H5 Pd1 Rb3 [P4/mbm], conduction electrons by r²SCAN+SOC -> Seebeck coefficient at 900 K and a carrier concentration of 1e+18 cm⁻³ -770 μV K⁻¹, Seebeck coefficient at 900 K and a carrier concentration of 1e+19 cm⁻³ -572 μV K⁻¹, Seebeck coefficient at 900 K and a carrier concentration of 1e+20 cm⁻³ -374 μV K⁻¹, Seebeck coefficient at 900 K and a carrier concentration of 1e+21 cm⁻³ -180 μV K⁻¹
Rb3K5H8 [R-3m] by r²SCAN -> one-dimensional r.m.s. amplitude of vibration of rubidium atoms at 298 K 0.165 angstrom, one-dimensional r.m.s. amplitude of vibration of potassium atoms at 298 K 0.166 angstrom, one-dimensional r.m.s. amplitude of vibration of hydrogen atoms at 298 K 0.209 angstrom